DFT results

| Compound | Space group | System | Method | Remark | Fermi contact hyperfine constant for ¹⁹F [MHz] | Anisotropic ¹⁹F hyperfine constant b (A∥ = a + 2b) [MHz] |
|---|---|---|---|---|---|---|
| alpha-Al2O3 | R-3c | F on O's site next to Ge on Al's site, charge -1, spin 1/2, about C1 symmetry, nucleus: F with 3 Al at 1.80 to 2.02 Å, part of the defect, 2.24 Å from the atom with the most spin | PBEsol on HSE06 geometries | this charge is never the stable one; in a test radical the isotropic part was over 25% off the all-electron value | -53.3 | 22.9 |
| diamond cubic Si | - | S_Si–F_i, charge 0, spin 1/2, about Cs symmetry, nucleus: F with 1 Si at 1.62 Å, part of the defect, 3.24 Å from the atom with the most spin | PBEsol on HSE06 geometries | probably depends on the cell's size; sensitive to the k-mesh; rough, as it's sensitive to the k-mesh; in a test radical the isotropic part was over 25% off the all-electron value | 36.5 | 3.50 |